compound	space group	system	theory	remark	result	experiment
NaAsF6	-	(001) film, about 8 Å thick (on the ordered crystal's own axes)	PBEsol	-	lattice constant a 5.734 Å; mean distance to the nearest neighbour 1.823 Å; height between the outermost atoms 7.842 Å	-
In2GaAlAs2N2	Pm	-	PBE	-	mean distance from N to its nearest neighbour 1.910 Å; mean distance from As to its nearest neighbour 2.474 Å	-
InPb intermetallic	R-3m	-	PET-MAD-S 1.6 (machine-learned potential)	-	volume 29 Å³/atom	-
zinc-blende CdS	F-43m	neutral Cd interstitial, 32-atom cell, Cd-rich	PBE+D3(BJ)	doubtful: it includes the strain energy of another functional's geometry	formation energy 2.2 eV	-
thorium selenide (ThSe3)	P21/m	-	MACE-MPA-0+D3(BJ) (machine-learned potential)	doubtful	shear modulus (Hill average) 10.79 GPa; Young's modulus (Hill average) 29.23 GPa; Poisson's ratio (Hill average) 0.355	-
Hf2Sn2S5Se2Te	P1	-	PET-MAD-S 1.6 (machine-learned potential)	-	bulk modulus 40 GPa	-
LaCu2In intermetallic	-	thin (110)-oriented layer, about 7 Å thick, with Pd for the outermost In	revPBE	-	density of states within about 0.2 eV of the Fermi level 0.485 states/eV per atom	-
rutile TiO2	-	(110) surface, 9.7 Å film	PBE	-	electron affinity 5.9 eV	TiO2 (rutile, P42/mnm): electron affinity 3.9 eV (approximate)
MgSiO3	R3c	(11-20) surface, 9.7 Å film	HSE06@PBE	-	ionization potential 7.8 eV	-
CSi2	P-3m1	-	non-SCC DFTB (tight binding)	doubtful: it relaxed to a cell whose proportions differ from the given one's by over 8%	volume 15 Å³/atom	-
titanium tungsten molybdenum silicide (Ti2WMoSi4)	Pmm2	under +1.5% of biaxial strain in the (001) plane (on the ordered crystal's own axes)	r2SCAN	-	density of states within about 0.4 eV of the Fermi level 0.404 states/eV per atom	-
W2MoSi6	C222	(001) surface, 19.9 Å film	r2SCAN+rVV10	-	work function 4.2 eV	-
cadmium zinc oxide (CdZnO2)	P3m1	neutral fluorine interstitial, 36-atom cell	PBEsol	doubtful	net spin moment of the cell 0.391 μB; largest spin moment on one atom 0.017 μB	-
zinc-blende SiGe	-	(110) surface, 5.9 Å film, hydrogen-capped	LDA	-	electron affinity 3.2 eV	-
HfSnSe4	P-3m1	I substituting for Se (next to 3 Hf), 1 in 16	r2SCAN+D3(BJ)	doubtful	net spin moment of the cell 0.335 μB; largest spin moment on one atom 0.067 μB	-
BiSbSe2Te	R3m	-	PBE+D3(BJ)	-	lowest optical phonon at the zone centre (negative if imaginary) 50.10 cm⁻¹	-
CoAl4 intermetallic	I4/m	-	PBEsol	-	lattice constant a 6.074 Å; lattice constant c 3.777 Å; density 3.977 g/cm³; mean distance to the nearest neighbour 2.644 Å; shortest distance between two atoms 2.635 Å	-
aluminum phosphide (AlP)	R-3m	(0001) surface, 6.6 Å film	PBEsol	-	surface energy 0.8 J/m2	-
β-Si3N4	P63/m	(0001) surface, 7.3 Å film	PBE0@PBE	-	ionization potential 7.1 eV	-
indium gallium aluminum arsenide (InGa2Al3As6)	Cm	(010) surface, 12.2 Å film	PET-OMAD-S (machine-learned potential)	-	surface energy 0.7 J/m2	-
tungsten aluminum silicide (W2AlSi3)	P4mm	-	PBE	-	volume 14 Å³/atom	-
Cd4S2TeSe	Pm	-	PBE+D2	doubtful: it includes the strain energy of another functional's geometry	formation energy -0.4 eV/atom	-
cobalt arsenide (CoAs)	Pnma	arsenic-site tin, 1 in 16	PBE	-	lattice constant a 5.284 Å; lattice constant b 3.514 Å; lattice constant c 5.885 Å; mean distance from the doped site to its 6 nearest neighbours 2.547 Å; change in volume per atom 1.408 %	-
Al2PAs	P-4m2	(100) surface, 9.9 Å film	LDA	-	electron affinity 4.7 eV	-